- substrate-free HfO2 film 6 cation layers thick, cut parallel to the (100) plane of the cubic Fm-3m crystal, after adsorption of 2 H2O per 25 Å² on each of the two surfaces: LDA on r²SCAN+rVV10 geometries (remark: the same calculation in r2SCAN+rVV10 missed its lab check; the film left that phase as it relaxed, and what it became depends on the search; the bare film was held to its symmetry) integral adsorption energy per H2O, starting from the uncovered film (negative for exothermic uptake) -2.849 eV